formula & symmetry & system & method & remark & result & experiment \\
\hline
orthorhombic Ba2F6Sr & #71 & - & DFT-HSE06 & - & theoretical E_gap 8.74 eV & - \\
rhombohedral C5Si3W2 & #160 & - & DFT-PBEsol & - & lowest zone-center optical phonon frequency (negative if imaginary) 58.64 cm^-1 & - \\
orthorhombic K3S2Se2Ta & #42 & using the Rb3TaS2Se2 cell parameters & DFT-HSE06 & - & theoretical Eg (direct) 3.198 eV & - \\
BaMg2SbBi & P3m1 & - & DFT-PBEsol & - & E_f -0.71 eV/atom & - \\
tetragonal Mg3RuSc2 & #123 & - & AM05 & without LO-TO splitting & maximum zone-center phonon frequency (no LO-TO splitting) 295 cm^-1 & - \\
In3Al2P3Sb2 & R3m & - & DFT-r2SCAN & - & lowest zone-center optical phonon frequency (negative if imaginary) 30.76 cm^-1 & - \\
Ni3Sn-type InSc3 & - & - & PET-OMAD-S (machine-learned potential) & without LO-TO splitting & maximum zone-center phonon frequency (no LO-TO splitting) 234 cm^-1 & - \\
CsCdHgGaSe4 & C2 & - & DFT (LDA) & doubtful: it includes the strain energy of another functional's geometry & E_f -0.57 eV/atom & - \\
monoclinic Ag4CuZn & #12 & - & MS-B86bl & - & density of states N(E) averaged over approximately EF ± 0.2 eV 0.267 states/eV per atom & - \\
Sn3HgS4 & Cmmm & - & DFT (LDA) & - & mean atomic volume 22.2 A^3/atom & - \\
C & Fd-3m & +1.2% uniaxial strain along [111] & r2SCAN+D4 & - & total (electronic + ionic) dielectric constant 5.8 & unstrained C (diamond, Fd-3m): static permittivity 5.5 \\
hexagonal AsTi & #194 & +4.5% uniaxial deformation along [11-20], cell otherwise fixed & DFT-HSE06 & - & theoretical E_gap 0.00 eV & - \\
triclinic Ge3In2Na2O12Si & #1 & - & DFT-r2SCAN & - & crystallographic density Dx 4.801 g/cm3; average nearest-neighbour interatomic distance 1.810 Å; lattice parameter a 5.547 Å; unit-cell edge length b 6.814 Å; lattice parameter c 6.877 Å; Na-site bond length averaged over the 8 nearest neighbours 2.583 Å & - \\
IrAg2In3 & P2/m & - & SCAN+rVV10 & - & E_f 0.09 eV/atom & - \\
tetragonal MgPt2W & #123 & - & r2SCAN+D3(BJ)-ATM & - & mean atomic volume 15.3 A^3/atom & - \\
Ni3In2Se2 & R-3m & - & DFT-r2SCAN & - & mean atomic volume 17.1 A^3/atom & - \\